InGaZnO4 in the amorphous phase, Zn atom (bonded to 4 O; to 5 O without the defect; 2.38 Å from the defect) at an O vacancy holding one H (charge -1; as H on metal; the missing O was bonded to 3 In and 1 Zn; nearest metals Zn at 1.5 Å, Zn at 1.7 Å, Zn at 1.8 Å, Zn at 2.4 Å and Zn at 3.2 Å)
functional: r2SCAN
remark: not checked against measurements; a learned potential made the glass; metals trap two of the electrons, and in HSE06 such forms are almost never as stable as charge +1; includes a lasting rearrangement of the glass; without the cell's charged background, about 0.2 eV higher per unit of positive charge; with the core hole its sign may differ
initial-state Zn 1s core-level binding energy shift relative to the Zn average in the defect-free film: 0.20 eV
ΔE_B(Zn 1s, initial state) with respect to the same site in the defect-free cell: 0.03 eV